DFT results

crystal	system	method	remark	result
single Ru atom on freestanding monolayer h-BN with a tetravacancy (one N and its three nearest neighbours missing)	where it lands, in a periodic sheet of 68 atoms	r2SCAN+rVV10	-	highest occupied molecular orbital (HOMO) energy with respect to the vacuum on the atom's side of the sheet -5.90 eV; LUMO energy referenced to vacuum at the atom-bearing face -5.42 eV
one Li atom on free-standing pristine monolayer 1H-WSe$_{2}$, at 4% biaxial tension	where it lands, in a periodic sheet of 81 atoms	r2SCAN+rVV10	the spin state depends on the k-mesh	highest occupied molecular orbital (HOMO) energy with respect to the vacuum on the atom's side of the sheet -4.01 eV; LUMO energy referenced to vacuum at the atom-bearing face -3.91 eV
one Ru atom on a substrate-free 1H-MoSe$_{2}$ single layer with an isolated Se vacancy in the upper atomic plane of Se	where it lands from above, in a periodic sheet of 80 atoms	r2SCAN+rVV10	-	highest occupied molecular orbital (HOMO) energy with respect to the vacuum on the atom's side of the sheet -4.93 eV; LUMO energy referenced to vacuum at the atom-bearing face -4.05 eV
one Sb atom on free-standing pristine monolayer 1T-SnS2	where it lands, in a periodic sheet of 48 atoms	r2SCAN+rVV10	the spin state depends on the k-mesh	highest occupied molecular orbital (HOMO) energy with respect to the vacuum on the atom's side of the sheet -5.17 eV; LUMO energy referenced to vacuum at the atom-bearing face -4.89 eV
single Mn atom on bicrystalline freestanding monolayer h-BN, 21.8° tilt boundary, 5-7 ring structure with N-N bonds	where it lands from above, in a periodic sheet of 96 atoms	HSE06+rVV10 on r2SCAN+rVV10 geometries	the cell has a second, opposite boundary	highest occupied molecular orbital (HOMO) energy with respect to the vacuum on the atom's side of the sheet -4.59 eV; LUMO energy referenced to vacuum at the atom-bearing face -1.89 eV
single Co atom on freestanding monolayer h-BN with a tetravacancy (one N and its three nearest neighbours missing)	where it lands, in a periodic sheet of 68 atoms	r2SCAN+rVV10	-	highest occupied molecular orbital (HOMO) energy with respect to the vacuum on the atom's side of the sheet -6.00 eV; LUMO energy referenced to vacuum at the atom-bearing face -4.93 eV
free-standing monolayer 1H-WS2 with two S vacancies, one in each face and as close as they can be	in a periodic sheet of 79 atoms	r2SCAN+rVV10	-	energy of the highest occupied state referenced to the vacuum level -5.91 eV; lowest unoccupied eigenvalue aligned to the vacuum level -4.51 eV
one Sb atom on free-standing monolayer 1H-MoS2 with a 21.8° tilt boundary of pentagons and heptagons, with Mo-Mo bonds	where it lands, in a periodic sheet of 120 atoms	r2SCAN+rVV10	the cell has a second, opposite boundary	highest occupied molecular orbital (HOMO) energy with respect to the vacuum on the atom's side of the sheet -5.34 eV; LUMO energy referenced to vacuum at the atom-bearing face -5.08 eV
Mg adatom on a free-standing 1T-SnS$_{2}$ monolayer with a nearest-neighbour S divacancy across the layer, one vacancy in the top and one in the bottom face	where it lands, in a periodic sheet of 46 atoms	HSE06+rVV10 on r2SCAN+rVV10 geometries	-	highest occupied molecular orbital (HOMO) energy with respect to the vacuum on the atom's side of the sheet -5.99 eV; LUMO energy referenced to vacuum at the atom-bearing face -4.49 eV
free-standing monolayer 1T-HfSe2 with two Se vacancies, one in each face and as close as they can be	in a periodic sheet of 46 atoms	HSE06+rVV10 on r2SCAN+rVV10 geometries	the spin state depends on the k-mesh	energy of the highest occupied state referenced to the vacuum level -4.94 eV; lowest unoccupied eigenvalue aligned to the vacuum level -4.68 eV
one V atom on a free-standing trigonal-prismatic (1H) MoS$_{2}$ monolayer lacking one S atom in the upper face and the S atom directly beneath it	where it lands, in a periodic sheet of 79 atoms	HSE06+rVV10 on r2SCAN+rVV10 geometries	-	highest occupied molecular orbital (HOMO) energy with respect to the vacuum on the atom's side of the sheet -5.76 eV; LUMO energy referenced to vacuum at the atom-bearing face -4.27 eV
one Co atom on free-standing monolayer 1H-MoSe2 with two Se vacancies, one in each face and as close as they can be	where it lands, in a periodic sheet of 79 atoms	HSE06+rVV10 on r2SCAN+rVV10 geometries	-	highest occupied molecular orbital (HOMO) energy with respect to the vacuum on the atom's side of the sheet -5.20 eV; LUMO energy referenced to vacuum at the atom-bearing face -4.02 eV
one Mo atom on free-standing pristine monolayer 1T-HfS2	where it lands, in a periodic sheet of 48 atoms	HSE06+rVV10 on r2SCAN+rVV10 geometries	-	highest occupied molecular orbital (HOMO) energy with respect to the vacuum on the atom's side of the sheet -6.12 eV; LUMO energy referenced to vacuum at the atom-bearing face -4.37 eV
free-standing monolayer h-BN with a single B vacancy whose 3 rim atoms are replaced by O	in a periodic sheet of 71 atoms	HSE06+rVV10 on r2SCAN+rVV10 geometries	-	energy of the highest occupied state referenced to the vacuum level -6.69 eV; lowest unoccupied eigenvalue aligned to the vacuum level -1.02 eV
one Ta atom on a substrate-free 1H-WS$_{2}$ single layer with an isolated S vacancy in the upper atomic plane of S	where it lands from above, in a periodic sheet of 80 atoms	r2SCAN+rVV10	-	highest occupied molecular orbital (HOMO) energy with respect to the vacuum on the atom's side of the sheet -4.50 eV; LUMO energy referenced to vacuum at the atom-bearing face -3.77 eV
Au single atom + V_Se(top) in free-standing 1T-PtSe$_{2}$ monolayer	where it lands from above, in a periodic sheet of 47 atoms	HSE06+rVV10 on r2SCAN+rVV10 geometries	-	highest occupied molecular orbital (HOMO) energy with respect to the vacuum on the atom's side of the sheet -4.98 eV; LUMO energy referenced to vacuum at the atom-bearing face -4.34 eV
isolated Mg atom on substrate-free 1H-MoSe$_{2}$ single layer with two side-by-side through-thickness Se divacancies	where it lands, in a periodic sheet of 77 atoms	r2SCAN+rVV10	-	highest occupied molecular orbital (HOMO) energy with respect to the vacuum on the atom's side of the sheet -5.11 eV; LUMO energy referenced to vacuum at the atom-bearing face -4.55 eV
one W atom on free-standing monolayer 1T-PtS2 with two S vacancies, one in each face and as close as they can be	where it lands, in a periodic sheet of 46 atoms	r2SCAN+rVV10	-	highest occupied molecular orbital (HOMO) energy with respect to the vacuum on the atom's side of the sheet -5.89 eV; LUMO energy referenced to vacuum at the atom-bearing face -5.64 eV
one Zr adatom on free-standing monolayer 1H-MoS$_{2}$ with a pore made by emptying the three S columns around one ring	where it lands, in a periodic sheet of 75 atoms	r2SCAN+rVV10	-	highest occupied molecular orbital (HOMO) energy with respect to the vacuum on the atom's side of the sheet -5.40 eV; LUMO energy referenced to vacuum at the atom-bearing face -4.88 eV
lone Pd atom on a substrate-free pristine 1T-PtS$_{2}$ single layer	where it lands, in a periodic sheet of 48 atoms	r2SCAN+rVV10	-	highest occupied molecular orbital (HOMO) energy with respect to the vacuum on the atom's side of the sheet -5.69 eV; LUMO energy referenced to vacuum at the atom-bearing face -4.60 eV
individual Re atom on a free-standing 1H-MoS$_{2}$ membrane with a single-atom Mo vacancy	where it lands, in a periodic sheet of 80 atoms	HSE06+rVV10 on r2SCAN+rVV10 geometries	the spin state depends on the k-mesh	highest occupied molecular orbital (HOMO) energy with respect to the vacuum on the atom's side of the sheet -4.72 eV; LUMO energy referenced to vacuum at the atom-bearing face -4.29 eV
one Zn atom on free-standing monolayer h-BN with a single N vacancy	where it lands from above, in a periodic sheet of 71 atoms	HSE06+rVV10 on r2SCAN+rVV10 geometries	-	highest occupied molecular orbital (HOMO) energy with respect to the vacuum on the atom's side of the sheet -4.09 eV; LUMO energy referenced to vacuum at the atom-bearing face -2.45 eV
Cu (single atom) / free-standing pristine 1L 1H-WSe$_{2}$	where it lands, in a periodic sheet of 81 atoms	r2SCAN+rVV10	-	highest occupied molecular orbital (HOMO) energy with respect to the vacuum on the atom's side of the sheet -4.13 eV; LUMO energy referenced to vacuum at the atom-bearing face -3.69 eV
Sn adatom on a free-standing 1T-HfS$_{2}$ monolayer with a nearest-neighbour S divacancy across the layer, one vacancy in the top and one in the bottom face	where it lands, in a periodic sheet of 46 atoms	HSE06+rVV10 on r2SCAN+rVV10 geometries	the spin state depends on the k-mesh	highest occupied molecular orbital (HOMO) energy with respect to the vacuum on the atom's side of the sheet -5.08 eV; LUMO energy referenced to vacuum at the atom-bearing face -4.80 eV